An ordered monolayer of the carboxylic acid C13H23F3O2 (R-COOH → RCOO* + ½ H2, R = 12,12,12-trifluorododecyl) on bare Ir(111) (4.49 molecules per nm², 2 per cell) was studied in BEEF-vdW on rev-vdW-DF2 geometries (remark: not checked against measurements), where its work function of the surface without the monolayer equals 5.72 eV.
Within optB88-vdW on rev-vdW-DF2 geometries, an ordered monolayer of the alcohol C12H26O (R-OH → RO* + ½ H2, R = dodecyl) on clean Cu(100) (surface density 3.94 molecules per nm², 1 in each cell) (remark: not checked against measurements; noisy by about 0.05 eV) is found to have a work function of the surface without the monolayer of 4.84 eV.
An ordered monolayer of the sulfonic acid C10H5F17O3S (R-SO3H → RSO3* + ½ H2, R = 1H,1H,2H,2H-perfluorodecyl) on bare Pt(111) (3.75 molecules per nm², 1 per cell) was studied in BEEF-vdW on rev-vdW-DF2 geometries (remark: not checked against measurements), where its work function of the surface without the monolayer equals 5.92 eV.
Within optB88-vdW on rev-vdW-DF2 geometries, an ordered monolayer of the phosphonic acid C8H19O3P (R-PO(OH)2 → RPO3* + H2, R = octyl) on clean Al(111) (surface density 4.15 molecules per nm², 2 in each cell) (remark: not checked against measurements; noisy by about 0.05 eV) is found to have a work function of the surface without the monolayer of 4.21 eV.
Within optB88-vdW on rev-vdW-DF2 geometries, an ordered monolayer of the amine C12H27N (R-NH2 → RNH2*, R = dodecyl) on bare (110) surface of NiAl (surface density 3.46 molecules per nm², 2 in each cell) (remark: not checked against measurements; noisy by about 0.05 eV) is found to have a work function of the surface without the monolayer of 4.90 eV.
Within optB88-vdW on rev-vdW-DF2 geometries, an ordered monolayer of the thiol C11H22S (R-SH → RS* + ½ H2, R = undec-10-enyl) on clean Co(0001) (surface density 4.76 molecules per nm², 1 in each cell) (remark: not checked against measurements; noisy by about 0.05 eV) is found to have a work function of the surface without the monolayer of 5.24 eV.
Within optB88-vdW on rev-vdW-DF2 geometries, an ordered monolayer of the carboxylic acid C12H22O2 (R-COOH → RCOO* + ½ H2, R = undec-10-enyl) on clean Au(111) (surface density 4.58 molecules per nm², 1 in each cell) (remark: not checked against measurements; noisy by about 0.05 eV; without the herringbone reconstruction) is found to have a work function of the surface without the monolayer of 5.46 eV.
Within r2SCAN+rVV10 on rev-vdW-DF2 geometries, an ordered monolayer of the amine C18H39N (R-NH2 → RNH2*, R = octadecyl) on bare β-Mo2N(001) (5.54 molecules per nm², 1 per cell) (remark: not checked against measurements; r2SCAN+rVV10's magnetism here may be an artefact) is found to have a work function of the surface without the monolayer of 3.81 eV.